According to DFT-HSE06, tetragonal ZnPdSr2N (P4/mmm, No. 123) has a second-order elastic constant C33 of 115.0 GPa, a second-order elastic constant C44 of 31.68 GPa, a ν (Hill average) of 0.255, a longitudinal sound velocity v_l (polycrystalline) of 4.190 km/s, a speed of sound (shear waves, polycrystal) of 2.402 km/s and an elastic-constant Debye temperature T_D of 284.5 K.
According to DFT-PBEsol, Zr4AgAl3 (I4/mmm) has a second-order elastic constant C33 of 167.2 GPa, a second-order elastic constant C44 of 85.80 GPa, a ν (Hill average) of 0.341, a longitudinal sound velocity v_l (polycrystalline) of 5.189 km/s, a speed of sound (shear waves, polycrystal) of 2.548 km/s and an elastic-constant Debye temperature T_D of 320.4 K.
According to DFT-r2SCAN, tetragonal Al2SrSe4 (P4/nbm, No. 125) has a second-order elastic constant C33 of 101.5 GPa, a second-order elastic constant C44 of 21.70 GPa, a highest Γ-point phonon frequency of the simulation cell of 445.5 1/cm, a ν (Hill average) of 0.241, a longitudinal sound velocity v_l (polycrystalline) of 3.939 km/s and a speed of sound (shear waves, polycrystal) of 2.302 km/s.
At the DFT-PBEsol level, tetragonal Rh4TiAg3 (P4/mmm, No. 123) shows a second-order elastic constant C33 of 238.7 GPa, a second-order elastic constant C44 of 88.55 GPa, a ν (Hill average) of 0.344, a longitudinal sound velocity v_l (polycrystalline) of 5.059 km/s, a speed of sound (shear waves, polycrystal) of 2.468 km/s and an elastic-constant Debye temperature T_D of 336.2 K.
At the DFT-HSE06 level, Ta4GaC2P (P-6m2) shows a second-order elastic constant C33 of 358.3 GPa, a second-order elastic constant C44 of 191.5 GPa, a ν (Hill average) of 0.239, a longitudinal sound velocity v_l (polycrystalline) of 5.724 km/s, a speed of sound (shear waves, polycrystal) of 3.354 km/s and an elastic-constant Debye temperature T_D of 461.7 K.
At the DFT-PBEsol level, tetragonal Zn3AuSc4 (P4/mmm, No. 123) shows a second-order elastic constant C33 of 128.6 GPa, a second-order elastic constant C44 of 69.94 GPa, a ν (Hill average) of 0.271, a longitudinal sound velocity v_l (polycrystalline) of 4.912 km/s, a speed of sound (shear waves, polycrystal) of 2.754 km/s and an elastic-constant Debye temperature T_D of 347.1 K.
At the HISS level, tetragonal ScZrSi2Bi2 (P4mm, No. 99) shows a second-order elastic constant C33 of 145.2 GPa, a second-order elastic constant C44 of 73.71 GPa, a ν (Hill average) of 0.193, a longitudinal sound velocity v_l (polycrystalline) of 4.738 km/s, a speed of sound (shear waves, polycrystal) of 2.924 km/s and an elastic-constant Debye temperature T_D of 345.5 K.
According to DFT-PBEsol, tetragonal Na3O4F (I4/mmm, No. 139) has a second-order elastic constant C33 of 67.21 GPa, a second-order elastic constant C44 of 8.89 GPa, a ν (Hill average) of 0.322, a longitudinal sound velocity v_l (polycrystalline) of 4.887 km/s, a speed of sound (shear waves, polycrystal) of 2.506 km/s and an elastic-constant Debye temperature T_D of 364.6 K.
At the B3LYP+SOC level, tetragonal CdLi2I4 (I-42m, No. 121) shows a second-order elastic constant C33 of 13.68 GPa, a second-order elastic constant C44 of 6.75 GPa, a ν (Hill average) of 0.259, a longitudinal sound velocity v_l (polycrystalline) of 1.951 km/s, a speed of sound (shear waves, polycrystal) of 1.113 km/s and an elastic-constant Debye temperature T_D of 106.8 K.
According to DFT-PBEsol, hexagonal GaZn2Rh (P63/mmc, No. 194) has a second-order elastic constant C33 of 177.9 GPa, a second-order elastic constant C44 of 34.84 GPa, a ν (Hill average) of 0.357, a longitudinal sound velocity v_l (polycrystalline) of 4.728 km/s, a speed of sound (shear waves, polycrystal) of 2.230 km/s and an elastic-constant Debye temperature T_D of 303.6 K.
According to optPBE-vdW, trigonal Bi2STeF2 (P3m1, No. 156) has a second-order elastic constant C33 of 34.89 GPa, a second-order elastic constant C44 of 6.61 GPa and a ν (Hill average) of 0.347.
According to SG4, HfGaAl2 (P4/mmm) has a second-order elastic constant C33 of 155.8 GPa, a second-order elastic constant C44 of 64.11 GPa, a ħω_p (directional average) of 7.336 eV, an in-plane Drude plasma frequency of 7.286 eV, a Drude ħω_p (c-axis component) of 7.435 eV and a direction-averaged resistivity scaling figure of merit (ρ_0λ) of 8.791 10⁻¹⁶ Ω m².
At the DFT-PBEsol level, rhombohedral Nb4Hf (R-3m, No. 166) shows a second-order elastic constant C33 of 226.9 GPa, a second-order elastic constant C44 of 46.90 GPa, a ν (Hill average) of 0.381, a longitudinal sound velocity v_l (polycrystalline) of 4.670 km/s, a speed of sound (shear waves, polycrystal) of 2.051 km/s and an elastic-constant Debye temperature T_D of 262.2 K.
At the DFT-PBEsol level, trigonal Cu2MgBaSi2 (P-3m1, No. 164) shows a second-order elastic constant C33 of 119.3 GPa, a second-order elastic constant C44 of 40.71 GPa, a ħω_p (directional average) of 4.648 eV, an in-plane Drude plasma frequency of 5.000 eV, a Drude ħω_p (c-axis component) of 3.849 eV and a direction-averaged resistivity scaling figure of merit (ρ_0λ) of 13.33 10⁻¹⁶ Ω m².
At the DFT-PBEsol level, trigonal ScHgRbF6 (P312, No. 149) shows a second-order elastic constant C33 of 21.96 GPa, a second-order elastic constant C44 of 10.14 GPa, a ν (Hill average) of 0.341, a longitudinal sound velocity v_l (polycrystalline) of 2.993 km/s, a speed of sound (shear waves, polycrystal) of 1.471 km/s and an elastic-constant Debye temperature T_D of 183.7 K.
At the DFT-HSE06 level, CaHfTiPt2 (I-4m2) shows a second-order elastic constant C33 of 158.0 GPa, a second-order elastic constant C44 of 35.31 GPa, a ν (Hill average) of 0.345, a longitudinal sound velocity v_l (polycrystalline) of 4.133 km/s, a speed of sound (shear waves, polycrystal) of 2.009 km/s and an elastic-constant Debye temperature T_D of 242.0 K.
At the DFT-PBEsol level, rhombohedral AlMo3Nb3Ta (R3, No. 146) shows a second-order elastic constant C33 of 313.6 GPa, a second-order elastic constant C44 of 109.0 GPa, a ν (Hill average) of 0.309, a longitudinal sound velocity v_l (polycrystalline) of 5.853 km/s, a speed of sound (shear waves, polycrystal) of 3.074 km/s and an elastic-constant Debye temperature T_D of 402.7 K.
According to rVV10, trigonal WHf2S3Te3 (P3m1, No. 156) has a second-order elastic constant C33 of 47.41 GPa, a second-order elastic constant C44 of 12.91 GPa and a ν (Hill average) of 0.242.
According to DFT-PBEsol, trigonal ordered Rb0.5K2.5P (P3m1, No. 156) has a second-order elastic constant C33 of 33.08 GPa, a second-order elastic constant C44 of 5.42 GPa, a ν (Hill average) of 0.307, a longitudinal sound velocity v_l (polycrystalline) of 3.427 km/s, a speed of sound (shear waves, polycrystal) of 1.809 km/s and an elastic-constant Debye temperature T_D of 184.1 K.
According to DFT-PBEsol, trigonal AuSbAs (P3m1, No. 156) has a second-order elastic constant C33 of 125.1 GPa, a second-order elastic constant C44 of 64.11 GPa, a ν (Hill average) of 0.344, a longitudinal sound velocity v_l (polycrystalline) of 3.714 km/s, a speed of sound (shear waves, polycrystal) of 1.812 km/s and an elastic-constant Debye temperature T_D of 218.0 K.
According to HISS, trigonal Sn2Ir2Cd (P-3m1, No. 164) has a second-order elastic constant C33 of 278.0 GPa, a second-order elastic constant C44 of 64.51 GPa, a ν (Hill average) of 0.332, a longitudinal sound velocity v_l (polycrystalline) of 4.340 km/s, a speed of sound (shear waves, polycrystal) of 2.176 km/s and an elastic-constant Debye temperature T_D of 272.3 K.
At the DFT-PBEsol level, tetragonal Al2AgV (P4/mmm, No. 123) shows a second-order elastic constant C33 of 172.6 GPa, a second-order elastic constant C44 of 62.38 GPa, a ħω_p (directional average) of 3.845 eV, an in-plane Drude plasma frequency of 3.955 eV, a Drude ħω_p (c-axis component) of 3.612 eV and a direction-averaged resistivity scaling figure of merit (ρ_0λ) of 17.13 10⁻¹⁶ Ω m².
According to DFT-PBEsol, hexagonal CuCo3Mo2 (P-6m2, No. 187) (remark: doubtful) has a second-order elastic constant C33 of 403.6 GPa, a second-order elastic constant C44 of 89.06 GPa, a largest local spin magnetic moment μ_spin of 0.592 μB, a ν (Hill average) of 0.349, a longitudinal sound velocity v_l (polycrystalline) of 5.820 km/s and a speed of sound (shear waves, polycrystal) of 2.800 km/s.
At the DFT-HSE06 level, trigonal Pd2LaCaSb2 (P-3m1, No. 164) shows a second-order elastic constant C33 of 73.27 GPa, a second-order elastic constant C44 of 30.51 GPa, a ν (Hill average) of 0.314, a longitudinal sound velocity v_l (polycrystalline) of 3.929 km/s, a speed of sound (shear waves, polycrystal) of 2.046 km/s and an elastic-constant Debye temperature T_D of 233.2 K.
According to DFT-PBEsol, hexagonal Sn2Al3CoSc3 (P-62m, No. 189) has a second-order elastic constant C33 of 170.8 GPa, a second-order elastic constant C44 of 84.37 GPa, a ν (Hill average) of 0.217, a longitudinal sound velocity v_l (polycrystalline) of 5.914 km/s, a speed of sound (shear waves, polycrystal) of 3.554 km/s and an elastic-constant Debye temperature T_D of 442.0 K.
According to DFT-PBEsol, GeSi4C5 (I-4m2) has a second-order elastic constant C33 of 372.3 GPa, a second-order elastic constant C44 of 231.0 GPa, a ν (Hill average) of 0.173, a Vickers hardness predicted by an empirical model of 27.02 GPa, a longitudinal sound velocity v_l (polycrystalline) of 10.88 km/s and a speed of sound (shear waves, polycrystal) of 6.842 km/s.
According to DFT-HSE06, CuZr2As3 (P-4m2) has a second-order elastic constant C33 of 192.7 GPa, a second-order elastic constant C44 of 26.38 GPa, a ν (Hill average) of 0.317, a longitudinal sound velocity v_l (polycrystalline) of 5.123 km/s, a speed of sound (shear waves, polycrystal) of 2.652 km/s and an elastic-constant Debye temperature T_D of 335.2 K.
According to DFT-PBEsol, tetragonal Al5Ni4Ti (P4/mmm, No. 123) has a second-order elastic constant C33 of 214.3 GPa, a second-order elastic constant C44 of 126.7 GPa, a ν (Hill average) of 0.282, a longitudinal sound velocity v_l (polycrystalline) of 6.915 km/s, a speed of sound (shear waves, polycrystal) of 3.810 km/s and an elastic-constant Debye temperature T_D of 544.4 K.
At the DFT-PBEsol level, rhombohedral InAl3AsBi3 (R3m, No. 160) shows a second-order elastic constant C33 of 86.98 GPa, a second-order elastic constant C44 of 19.08 GPa, a ν (Hill average) of 0.302, a longitudinal sound velocity v_l (polycrystalline) of 3.473 km/s, a speed of sound (shear waves, polycrystal) of 1.850 km/s and an elastic-constant Debye temperature T_D of 196.1 K.
At the DFT-PBEsol level, trigonal TaTi3Ge2 (P-3m1, No. 164) shows a second-order elastic constant C33 of 274.9 GPa, a second-order elastic constant C44 of 63.61 GPa, a ħω_p (directional average) of 3.156 eV, an in-plane Drude plasma frequency of 2.500 eV, a Drude ħω_p (c-axis component) of 4.169 eV and a direction-averaged resistivity scaling figure of merit (ρ_0λ) of 16.83 10⁻¹⁶ Ω m².
At the DFT-PBEsol level, tetragonal Al2Co3Nb (P4/mmm, No. 123) shows a second-order elastic constant C33 of 325.3 GPa, a second-order elastic constant C44 of 136.4 GPa, a ν (Hill average) of 0.267, a longitudinal sound velocity v_l (polycrystalline) of 6.928 km/s, a speed of sound (shear waves, polycrystal) of 3.904 km/s and an elastic-constant Debye temperature T_D of 564.1 K.
According to DFT-PBEsol, Mg6CuZn (I4/mmm) has a second-order elastic constant C33 of 48.42 GPa, a second-order elastic constant C44 of 34.08 GPa, a ν (Hill average) of 0.324, a longitudinal sound velocity v_l (polycrystalline) of 4.891 km/s, a speed of sound (shear waves, polycrystal) of 2.497 km/s and an elastic-constant Debye temperature T_D of 310.5 K.